Compound & Symmetry & Theory & Harmonic mean of the directional hole effective masses [m₀] \\
\hline
In2Al3GaP6 & P1, triclinic & r2SCAN+D3(BJ)-ATM & 0.294 \\